r2SCAN run on lithium- and gallium-codoped wurtzite ZnO, with 16.7% and 16.7% of cation sites occupied, respectively, relaxed lattice parameters and positions (zero stress), one Zn32Li8Ga8O48 SQS, no configurational averaging (remark: not checked against measurements) finished: static permittivity perpendicular to c (at fixed strain) = 8.89, static permittivity along c (at fixed strain) = 9.59